Calculated properties

Crystal, Space group, System, Functional, Calculated E_gap [eV]
monoclinic scandium yttrium aluminum nitride (Sc3Y2Al3N8), #8, using the Sc3In2Al3N8 cell parameters, SCAN, 1.0
tetragonal tin phosphide (Sn2P), #141, "(001) biaxial strain, ε∥ = +2.25%, ε⊥ = 0", PBEsol, 0.0